DFT results

formula  space group  system  theory  maximum first-shell bond length around cadmium [Å]  mean lateral strain ε_lat [%]
Rh2CdHg3  Cmmm  +1.5% uniaxial strain along [010]  r2SCAN meta-GGA  3.032  -0.523